Calculated properties

r²SCAN predicts that paired Te-on-Y and Y-on-Te antisites in Y2Cu(SO4)2(TeO3)2 in P-1, no. 2 (charge: 0) has a ΔE for site exchange of a nearby atom pair of 2.24 eV.
r²SCAN gives paired Mg-on-Rh and Rh-on-Mg antisites in MgRhF6 in R-3, no. 148 (charge: 0) a ΔE for site exchange of a nearby atom pair of 2.17 eV.
r²SCAN predicts that Cu and Sn on each other's sites in Zr5CuSn3 in P63/mcm (charge: 0) has a ΔE for site exchange of a nearby atom pair of 1.47 eV.
r²SCAN predicts that paired Ni-on-Sb and Sb-on-Ni antisites in CeNi2Sb2 in P4/nmm, no. 129 (charge: 0) has a ΔE for site exchange of a nearby atom pair of 2.94 eV.
r²SCAN predicts that paired Ge-on-Si and Si-on-Ge antisites in Ni2GeSi in Pmn2_1, no. 31 (charge: 0) has a ΔE for site exchange of a nearby atom pair of 0.06 eV.
r²SCAN predicts that B and Ge on each other's sites in Ta5GeB2 in I4/mcm (charge: 0) has a ΔE for site exchange of a nearby atom pair of 2.33 eV.
r²SCAN gives paired Al-on-Cu and Cu-on-Al antisites in θ-copper dialuminide in I4/mcm, no. 140 (charge: 0) a ΔE for site exchange of a nearby atom pair of 1.19 eV.
r²SCAN predicts that paired Pd-on-Sc and Sc-on-Pd antisites in L12 ScPd3 in Pm-3m, no. 221 (charge: 0) has a ΔE for site exchange of a nearby atom pair of 1.88 eV.
r²SCAN predicts that Ni and V on each other's sites in V3Ni in Pm-3n (charge: 0) has a ΔE for site exchange of a nearby atom pair of 0.63 eV.
r²SCAN gives paired In-on-Rh and Rh-on-In antisites in CsCl-type RhIn in Pm-3m, no. 221 (charge: 0) a ΔE for site exchange of a nearby atom pair of 3.42 eV.
r²SCAN predicts that paired Ba-on-Ru and Ru-on-Ba antisites in Ba4Ru3O10 in Cmce, no. 64 (charge: 0) (remark: ends as another defect, in which an exchanged atom lies far from the site that it was given) has a ΔE for site exchange of a nearby atom pair of 4.99 eV.
r²SCAN predicts that In and Ir on each other's sites in BaIrIn4 in Pmma (charge: 0) has a ΔE for site exchange of a nearby atom pair of 2.10 eV.
r²SCAN predicts that paired Ge-on-Te and Te-on-Ge antisites in Sc2GeTe in P6_3/mmc, no. 194 (charge: 0) has a ΔE for site exchange of a nearby atom pair of 0.98 eV.
r²SCAN+U gives paired Ca-on-Ti and Ti-on-Ca antisites in CaTi2O4 in Cmcm, no. 63 (charge: 0) a ΔE for site exchange of a nearby atom pair of 1.89 eV.
r²SCAN predicts that paired Rh-on-Y and Y-on-Rh antisites in YRh3B2 in P6/mmm, no. 191 (charge: 0) has a ΔE for site exchange of a nearby atom pair of 3.30 eV.
r²SCAN gives paired Mg-on-Si and Si-on-Mg antisites in SrMg3SiN4 in I4_1/a, no. 88 (charge: 0) a ΔE for site exchange of a nearby atom pair of 1.21 eV.
r²SCAN predicts that paired Ga-on-Mg and Mg-on-Ga antisites in Mg2Ir5GaB2 in P4/mbm, no. 127 (charge: 0) has a ΔE for site exchange of a nearby atom pair of 1.79 eV.
r²SCAN+U gives paired Ca-on-Fe and Fe-on-Ca antisites in Ca3Fe2O7 in Cmc2_1, no. 36 (charge: 0) a ΔE for site exchange of a nearby atom pair of 2.46 eV.
r²SCAN predicts that paired Hf-on-La and La-on-Hf antisites in La6HfO12 in R-3, no. 148 (charge: 0) has a ΔE for site exchange of a nearby atom pair of 0.36 eV.
r²SCAN predicts that paired Co-on-Sc and Sc-on-Co antisites in CsCl-type ScCo (charge: 0) has a ΔE for site exchange of a nearby atom pair of 3.01 eV.
r²SCAN+rVV10 predicts that paired K-on-Ta and Ta-on-K antisites in K2Ta3Cl9 in C2/m, no. 12 (charge: 0) (remark: ends as another defect, in which an exchanged atom lies far from the site that it was given) has a ΔE for site exchange of a nearby atom pair of 6.88 eV.
r²SCAN gives Bi and La on each other's sites in La3BiO3 in C2/m (charge: 0) a ΔE for site exchange of a nearby atom pair of 5.78 eV.
r²SCAN gives paired Ni-on-Sn and Sn-on-Ni antisites in Cu3Au-type Ni3Sn (charge: 0) a ΔE for site exchange of a nearby atom pair of 1.97 eV.
r²SCAN+rVV10 predicts that paired O-on-V and V-on-O antisites in α-vanadium pentoxide (charge: 0) (remark: ends as another defect, in which an exchanged atom lies far from the site that it was given) has a ΔE for site exchange of a nearby atom pair of 5.60 eV.
r²SCAN predicts that Co and Mo on each other's sites in Mo6Co6C in Fd-3m (charge: 0) has a ΔE for site exchange of a nearby atom pair of 1.84 eV.
r²SCAN predicts that paired Ag-on-Ga and Ga-on-Ag antisites in Ag2Ga2SeS3 in C2, no. 5 (charge: 0) has a ΔE for site exchange of a nearby atom pair of 1.62 eV.
r²SCAN gives paired S-on-Se and Se-on-S antisites in Sc3SeS3 in I4_132, no. 214 (charge: 0) a ΔE for site exchange of a nearby atom pair of -0.05 eV.
r²SCAN predicts that Nb and Sr on each other's sites in Sr7Nb6O21 in R-3 (charge: 0) has a ΔE for site exchange of a nearby atom pair of 3.64 eV.
r²SCAN predicts that paired In-on-Ni and Ni-on-In antisites in LaNiIn in P-62m, no. 189 (charge: 0) has a ΔE for site exchange of a nearby atom pair of 1.21 eV.
r²SCAN gives paired Cd-on-Ge and Ge-on-Cd antisites in Y2CdGe2 in P4/mbm, no. 127 (charge: 0) a ΔE for site exchange of a nearby atom pair of 1.81 eV.
r²SCAN predicts that paired Se-on-V and V-on-Se antisites in V5Se4 in C2/m, no. 12 (charge: 0) has a ΔE for site exchange of a nearby atom pair of 4.75 eV.
r²SCAN gives paired As-on-Sn and Sn-on-As antisites in rock-salt tin arsenide (charge: 0) a ΔE for site exchange of a nearby atom pair of 1.09 eV.